| Compound | Case | Functional | Remark | Result |
|---|---|---|---|---|
| amorphous Ga-Zn oxide (Ga:Zn = 1:5) | O atom (bonded to 4 Zn; to 5 Zn without the defect; 3.94 Å from the defect) at an O vacancy holding one H (charge -1; as H on metal; the missing O was bonded to 4 Zn; nearest metals Zn at 1.8 Å, Zn at 1.8 Å, Zn at 2.2 Å, Zn at 2.7 Å and Zn at 3.3 Å) | LAK on r2SCAN geometries | such values missed their lab check; a learned potential made the glass; metals trap two of the electrons, and in HSE06 such forms are almost never as stable as charge +1; the sign means little, as η is near 1 | ¹⁷O quadrupolar coupling constant C_Q -1.92 MHz |
| amorphous InGaZnO4 (cooled at 270 K/ps) | O atom (bonded to 2 In and 1 Ga; 3.41 Å from the defect) at an O vacancy holding one H (charge +1; as H on metal; the missing O was bonded to 1 In, 1 Ga and 1 Zn; nearest metals Ga at 1.8 Å, Zn at 1.9 Å, In at 2.2 Å, Zn at 3.2 Å and Ga at 3.2 Å) | LAK on r2SCAN geometries | such values missed their lab check; a learned potential made the glass | ¹⁷O quadrupolar coupling constant C_Q 4.71 MHz |
| amorphous phase of In-Ga-Zn-O with 1:2:1 cation stoichiometry | O atom (bonded to 1 In, 2 Ga and 1 Zn at 1.84 to 2.25 Å), defect-free quenched configuration #3 | r2SCAN with semicore states | such values missed their lab check; a learned potential made the glass | ¹⁷O quadrupolar coupling constant C_Q 2.50 MHz |
| amorphous-phase Ga₂O₃ | O atom (bonded to 4 Ga; 3.29 Å from the defect) at an O vacancy holding one H (charge -1; as H on metal; the missing O was bonded to 3 Ga; nearest metals Ga at 1.8 Å, Ga at 1.9 Å, Ga at 2.4 Å, Ga at 3.3 Å and Ga at 3.6 Å) | HSE06 on r2SCAN geometries | such values missed their lab check; a learned potential made the glass; metals trap two of the electrons, and in HSE06 such forms are almost never as stable as charge +1; the sign means little, as η is near 1 | ¹⁷O quadrupolar coupling constant C_Q 2.88 MHz |
| a-InGaO (In:Ga = 1:5) | O atom (bonded to 1 In and 2 Ga; 3.08 Å from the defect) at an O vacancy (charge 0; the missing O was bonded to 4 Ga; nearest metals Ga at 1.3 Å, Ga at 1.6 Å, Ga at 2.3 Å, Ga at 2.3 Å and Ga at 3.4 Å) | HSE06 on r2SCAN geometries | such values missed their lab check; a learned potential made the glass | ¹⁷O quadrupolar coupling constant C_Q 2.78 MHz |
| amorphous phase of In-Ga-Zn-O with 1:1:2 cation stoichiometry | O atom (bonded to 1 In, 1 Ga and 2 Zn; 3.81 Å from the defect) at an O vacancy (charge +2; the missing O was bonded to 1 In and 3 Zn; nearest metals In at 2.1 Å, Zn at 2.3 Å, Zn at 2.5 Å, Zn at 2.8 Å and Ga at 3.4 Å) | r2SCAN | such values missed their lab check; a learned potential made the glass | ¹⁷O quadrupolar coupling constant C_Q -2.32 MHz; electric field gradient asymmetry parameter 0.78 |
| a-GaZnO (Ga:Zn = 1:1) | O atom (bonded to 2 Ga and 1 Zn at 1.81 to 1.94 Å), defect-free quenched configuration #2 | r2SCAN with semicore states | such values missed their lab check; a learned potential made the glass | ¹⁷O quadrupolar coupling constant C_Q 5.73 MHz |
| a-InGaO (In:Ga = 1:1) | O atom (bonded to 3 Ga at 1.86 to 1.89 Å), defect-free quenched configuration #4 | r2SCAN with semicore states | such values missed their lab check; a learned potential made the glass | ¹⁷O quadrupolar coupling constant C_Q 6.21 MHz |
| amorphous In-Ga-Zn oxide (In:Ga:Zn = 2:2:1) | O atom (bonded to 3 Zn at 1.85 to 1.93 Å), defect-free, quenched sample 3 | r2SCAN with semicore states | such values missed their lab check; a learned potential made the glass | ¹⁷O quadrupolar coupling constant C_Q -4.68 MHz |
| amorphous In-Ga-Zn oxide (In:Ga:Zn = 1:3:6) | O atom (of a hydroxyl; neighbours Ga at 1.89 Å (which has 3 O), Ga at 1.95 Å (4 O); H at 0.988 Å; 0.99 Å from the defect) at an O vacancy holding two H (charge +2; as one H on metal and a hydroxyl; the missing O was bonded to 1 Ga and 3 Zn; nearest metals Ga at 1.7 Å, Zn at 2.0 Å, Zn at 2.1 Å, Zn at 2.4 Å and Ga at 3.3 Å) | LAK on r2SCAN geometries | such values missed their lab check; a learned potential made the glass; includes a lasting rearrangement of the glass | ¹⁷O quadrupolar coupling constant C_Q 6.85 MHz; electric field gradient asymmetry parameter 0.51 |
| amorphous phase of In-Ga-Zn-O with 3:2:1 cation stoichiometry | O atom (bonded to 2 In and 2 Zn; 3.02 Å from the defect) at an O vacancy holding two H (charge 0; as two H on metals; the missing O was bonded to 2 In, 1 Ga and 1 Zn; nearest metals Zn at 1.9 Å, Ga at 2.1 Å, In at 2.5 Å, In at 3.1 Å and In at 3.6 Å) | HSE06 on r2SCAN geometries | such values missed their lab check; a learned potential made the glass | ¹⁷O quadrupolar coupling constant C_Q 1.65 MHz |
| amorphous phase of In-Ga-Zn-O with 10:1:1 cation stoichiometry | O atom (bonded to 4 In at 2.15 to 2.19 Å), defect-free quenched configuration #2 | r2SCAN with semicore states | such values missed their lab check; a learned potential made the glass | ¹⁷O quadrupolar coupling constant C_Q -1.63 MHz |
| amorphous-phase In₂O₃ | O atom (bonded to 3 In; 2.92 Å from the defect) at an O vacancy holding one H (charge -1; as H on metal; the missing O was bonded to 3 In; nearest metals In at 1.8 Å, In at 1.9 Å, In at 2.2 Å, In at 3.5 Å and In at 3.5 Å) | r2SCAN | such values missed their lab check; a learned potential made the glass; it may ionize in a larger cell; metals trap two of the electrons, and in HSE06 such forms are almost never as stable as charge +1 | ¹⁷O quadrupolar coupling constant C_Q 5.26 MHz; electric field gradient asymmetry parameter 0.53 |
| amorphous phase of In-Ga-Zn-O with 4:2:3 cation stoichiometry | O atom (bonded to 1 In, 1 Ga and 2 Zn at 1.89 to 2.25 Å), defect-free quenched configuration #6 | r2SCAN with semicore states | such values missed their lab check; a learned potential made the glass | ¹⁷O quadrupolar coupling constant C_Q 3.83 MHz |
| amorphous phase of In-Ga-Zn-O with 1:3:2 cation stoichiometry | O atom (bonded to 1 Ga and 2 Zn; 2.77 Å from the defect) at an O vacancy holding two H (charge 0; as two H on metals; the missing O was bonded to 2 Ga and 1 Zn; nearest metals Ga at 1.9 Å, Ga at 2.0 Å, Zn at 2.2 Å, Ga at 3.1 Å and Ga at 3.2 Å) | HSE06 on r2SCAN geometries | such values missed their lab check; a learned potential made the glass | ¹⁷O quadrupolar coupling constant C_Q 5.45 MHz |
| a-InGaO (In:Ga = 1:2) | O atom (bonded to 3 Ga at 1.87 to 1.93 Å), defect-free quenched configuration #2 | r2SCAN with semicore states | such values missed their lab check; a learned potential made the glass | ¹⁷O quadrupolar coupling constant C_Q 5.89 MHz |
| a-InZnO (In:Zn = 1:1) | O atom (bonded to 1 In and 2 Zn; 2.88 Å from the defect) at interstitial H (charge +1; as a hydroxyl; nearest metals Zn at 2.5 Å, Zn at 2.5 Å, In at 2.8 Å, In at 2.9 Å and In at 3.1 Å) | r2SCAN | such values missed their lab check; a learned potential made the glass | ¹⁷O quadrupolar coupling constant C_Q 4.38 MHz; electric field gradient asymmetry parameter 0.78 |
| amorphous In-Ga-Zn oxide (In:Ga:Zn = 2:1:2) | O atom (bonded to 2 In and 1 Ga; 2.70 Å from the defect) at interstitial H (charge -1; as H on metal; nearest metals In at 1.8 Å, In at 2.0 Å, In at 3.0 Å, Ga at 3.0 Å and Zn at 3.2 Å) | LAK on r2SCAN geometries | such values missed their lab check; a learned potential made the glass; usually not the lowest form at this charge | ¹⁷O quadrupolar coupling constant C_Q 4.74 MHz |
| a-InZnO (In:Zn = 1:2) | O atom (neighbours Zn at 1.92 Å (which has 4 O), Zn at 1.95 Å (4 O), In at 2.09 Å (6 O); 3.96 Å from the defect) at an O vacancy (charge 0; the missing O was bonded to 2 In and 2 Zn; nearest metals In at 1.5 Å, Zn at 1.9 Å, In at 2.6 Å, Zn at 3.0 Å and Zn at 3.0 Å) | HSE06 on r2SCAN geometries | such values missed their lab check; a learned potential made the glass | ¹⁷O quadrupolar coupling constant C_Q 5.71 MHz; electric field gradient asymmetry parameter 0.73 |
| amorphous phase of In-Ga-Zn-O with 1:1:4 cation stoichiometry | O atom (bonded to 1 In, 1 Ga and 1 Zn at 1.87 to 2.15 Å), defect-free quenched configuration #1 | LAK on r2SCAN geometries | such values missed their lab check; a learned potential made the glass | ¹⁷O quadrupolar coupling constant C_Q 4.86 MHz |